Calculated properties

Q: What does DFT-HSE06 give for Na<sub>3</sub>Rb<sub>5</sub>S<sub>4</sub> (Pm)?
A: The theoretical minimum vertical band gap is 2.758 eV.

Task: estimate the DD-PBE0 result for Sr<sub>2</sub>SeI<sub>2</sub> (P-3m1).
Answer: theoretical E<sub>gap</sub> 4.69 eV

Task: estimate the DFT-r2SCAN result for TiMoSi4C6 (Pmm2) (remark: without LO-TO splitting).
Answer: maximum zone-center phonon frequency (no LO-TO splitting) 877 1/cm

Task: estimate the MACE-MPA-0 (machine-learned potential) result for CsKIn2Cl6 (R3).
Answer: modulus of rigidity (Hill average) 6.02 GPa, Hill-averaged Young's modulus 16.08 GPa, elastic stiffness constant C<sub>11</sub> 26.87 GPa, elastic stiffness constant C<sub>12</sub> 14.59 GPa, elastic stiffness constant C<sub>13</sub> 11.96 GPa and elastic stiffness constant C<sub>33</sub> 18.89 GPa

Q: What does DFT (LDA) give for SnSi<sub>4</sub>Ge<sub>2</sub>C (Pm) (+1% biaxial strain in the (001) plane)?
A: The near-Fermi-level density of states (DOS, window half-width ≈ 0.2 eV) is 0.109 states/eV per atom, the E<sub>strain</sub> is 1.882 meV per atom and the half-trace of the in-plane stress tensor (compression negative) is 1.791 GPa.

Q: What does BEEF-vdW give for HfZrPt2S6Se2 (Cm) (remark: doubtful)?
A: The average electron effective mass is 0.67 m0.

Q: What does DFT (LDA) give for NaBC (P6<sub>3</sub>/mmc) (-1.5% biaxial strain in the (0001) plane) (remark: doubtful)?
A: The ε<sub>s</sub> is 11.4.

Q: What does DFT-HSE06 give for Ga2Al2PAs3 (R3m)?
A: The theoretical minimum vertical band gap is 2.008 eV.

Q: What does DFT-PBEsol give for In<sub>2</sub>Ga<sub>3</sub>P<sub>4</sub>Sb (Cm) (on the lattice of Ga3In2As4Sb) (remark: without LO-TO splitting)?
A: The maximum zone-center phonon frequency (no LO-TO splitting) is 315 1/cm.

Q: What does DFT-r2SCAN give for Pb<sub>2</sub>SSe (P-4m2)?
A: The enthalpy of formation is -0.44 eV per atom.

Q: What does PET-MAD-S 1.6 (machine-learned potential) give for Sc2AlN3 (I4/mmm) (+0.75% uniaxial strain along [001]) (remark: without LO-TO splitting)?
A: The maximum zone-center phonon frequency (no LO-TO splitting) is 718 1/cm.

Q: What does DFT-HSE06 give for MoAgGa2 (P4/mmm)?
A: The elastic stiffness constant C<sub>33</sub> is 211.1 GPa, the elastic stiffness constant C<sub>44</sub> is 74.30 GPa, the Voigt-Reuss-Hill Poisson ratio ν<sub>VRH</sub> is 0.313, the longitudinal wave velocity of the polycrystalline aggregate is 5.052 km/s, the transverse wave speed c<sub>T</sub> in a polycrystalline solid is 2.636 km/s and the θ<sub>D</sub>^el is 353.2 K.